First-principles data

HSE06 predicts that a (100) slab of AuCs₂H₅ [I4mm] (9.3-Å-thick slab) has a theoretical smallest valence-to-conduction band gap at the same k-point of 2.421 eV.
HSE06 predicts that a substitutional Cd impurity at the Ga site (9-fold site) in Ga₄Ag₆Ca [P6̄m2] (1 of 12 replaced) has a DOS within ~0.4 eV of EF of 0.316 states/eV per atom.
PET-OMAD-S (machine-learned potential) predicts that BaMg2AgIn [Fmm2] has a V/N of 27.5 Å³/atom.
OFR2 predicts that Ga₃AgBa₂ [Fmmm] has a DOS within ~0.4 eV of EF of 0.691 states/eV per atom.
HSE06 predicts that Sr2RuGa [R3m] has a DOS within ~0.4 eV of EF of 0.575 states/eV per atom.
HSE06 gives a substitutional Mn impurity at the Ni site in NiFeSe₄ [C2/m] (1 of 6 replaced) a net μ_spin per cell of 16.4 Bohr magnetons and a maximum atom-resolved spin moment of 3.708 Bohr magnetons.
r²SCAN predicts that a substitutional Fe impurity at the Ir site in IrLa₂Ge₃ [Fmmm] (1 of 4 replaced) has a DOS within ~0.4 eV of EF of 0.453 states/eV per atom, a degree of spin polarisation around EF of -8.81 %, a net μ_spin per cell of 1.93 Bohr magnetons and a maximum atom-resolved spin moment of 2.564 Bohr magnetons.
r²SCAN+rVV10 predicts that a sheet of ZrSnS4 [C2/m] (2 layers) has a theoretical smallest valence-to-conduction band gap at the same k-point of 1.789 eV.